Simulation summary

## tetragonal BaFe₂As₂, -0.75% (110) biaxial strain
PBE results
remark: doubtful
strain normal to the (110) plane: 0.466 %

## Sn2HfTiO6 (space group Amm2), +1.2% uniaxial strain along [001]
PBEsol results
calculated band gap: 1.94 eV

## B4 MgO, uniaxial strain ∥ [11-20]: +0.8%
PBEsol results
static permittivity: 6.1
experiment: unstrained MgO (cubic, Fm-3m): static permittivity 9.6

## ZrRuN₂ (space group R-3m, No. 166), uniaxially strained by +3% along [11-20], zero transverse strain
optB88-vdW results
calculated band gap: 0.39 eV

## Nb3ReS4Se4 (space group P3m1), +2% biaxial strain in the (0001) plane
PBE+D3(BJ) results
volume: 20.1 Å³ per atom

## PbZnS₂ (space group P3m1, No. 156)
rev-vdW-DF2 results
mean electron mass: 0.42 electron masses

## MgI₂, two-dimensional structure
r2SCAN results
ionization potential: 6.70 eV

## HfWO4 (space group P21), +1.2% uniaxial strain along [100]
PET-OMAD-S (machine-learned potential) results
energy relative to the unstrained cell: 0.894 meV/atom
uniaxial stress, positive in tension: 2.312 GPa